Simulation summary

Task: estimate the r²SCAN+U+rVV10 result for Mn3GeBr8 in R-3m.
Answer: bulk modulus 21 GPa

Task: estimate the r²SCAN shifted to the HSE06 gap result for Ca4SeS3 in P2/c.
Answer: onset of direct absorption at 1 per μm 4.07 eV, computed onset above band gap 0.82 eV, onset of direct absorption at 10 per μm 4.20 eV, direct absorption at 589 nm 0.00 per μm and efficiency of an ideal solar cell 0.5 μm thick by direct absorption 0.1 %

Q: What does r²SCAN give for the yttrium platinum tin silicide Y2Pt4SnSi3 in P-4m2?
A: The electrons per atom (filled shells, Sn 5p) is 2.7, the band centre from the Fermi level (filled shells, Sn 5p) is -4.42 eV, the electrons per atom (filled shells, Si 3p) is 2.9 and the band centre from the Fermi level (filled shells, Si 3p) is -4.28 eV.

Task: estimate the r²SCAN result for ErAs in Fm-3m.
Answer: elastic constant (C11) 204 GPa, elastic constant (C12) 26.9 GPa and elastic constant (C44) 48.5 GPa

Task: estimate the r²SCAN result for Co4NiRh2Pt2 in C2/m.
Answer: states at Fermi level with spin-orbit coupling 0.75 per eV per atom and cohesive energy with spin-orbit coupling 4.92 eV/atom

Q: What does r²SCAN give for the Sc-Ti-Pd compound ScTi2Pd9 in P4/mmm?
A: The mean interband ε2 from 800 to 2500 nm is 19.

Q: What does r²SCAN+rVV10 shifted to the HSE06 gap give for C8H5LiO4 in P21/c?
A: The onset of direct absorption at 1 per μm is 4.36 eV, the computed onset above band gap is 0.13 eV, the onset of direct absorption at 10 per μm is 4.48 eV, the direct absorption at 589 nm is 0.00 per μm and the efficiency of an ideal solar cell 0.5 μm thick by direct absorption is 0.0 %.

Task: estimate the r²SCAN result for the Ti-Ta-Fe compound TiTa3Fe8 in R3m.
Answer: shear modulus 102 GPa, Young's modulus 258 GPa, Poisson ratio 0.26, density 10.8 g/cm³, hydrostatic bulk modulus 183 GPa and universal anisotropy index 0.17

Q: What does r²SCAN give for the Ca-Mg-Rh compound CaMg11Rh in C2/m?
A: The electrons per atom (filled shells, Rh 4d) is 9.0 and the band centre from the Fermi level (filled shells, Rh 4d) is -2.05 eV.

Task: estimate the r²SCAN result for the lithium ruthenium iridium oxide Li4RuIrO6 in C2.
Answer: volume 8.9 Å³/atom

Q: What does r²SCAN+rVV10 shifted to the HSE06 gap give for Hg3SnTe2F6 in C2/m?
A: The refractive index at long wavelengths is 2.32, the electronic permittivity is 5.37, the refractive index at 589 nm is 2.50, the birefringence at long wavelengths is 0.270, the birefringence at 589 nm is 0.333 and the Abbe number is 9.0.

Q: What does r²SCAN give for La3Sc in I4/mmm?
A: The states at the Fermi level is 1.30 per eV per atom.

Q: What does r²SCAN+rVV10 shifted to the HSE06 gap give for InGaSe3 in Cc?
A: The computed onset above band gap is 0.17 eV, the onset of direct absorption at 10 per μm is 2.75 eV, the direct absorption at 589 nm is 2.0 per μm and the efficiency of an ideal solar cell 0.5 μm thick by direct absorption is 22.9 %.

Q: What does HSE give for the manganese telluride Mn9Te8 in P1?
A: The computed least direct gap is 0.40 eV and the computed band gap with spin-orbit coupling is 0.33 eV.

Q: What does r²SCAN give for the Ag-In compound Ag5In in Amm2?
A: The formation energy is -0.02 eV/atom.

Q: What does r²SCAN give for the lithium iron aluminum hydride LiFeAlH6 in P63?
A: The mean Bader charge (Li) is 0.89 e, the mean Bader charge (Fe) is 0.32 e, the mean Bader charge (Al) is 2.36 e and the mean Bader charge (H) is -0.59 e.